With DFT-PBEsol, we obtain for a film, in (010) orientation, of KCNS (about 13 Å thick, with O for the outermost S) a computed smallest direct gap of 4.330 eV.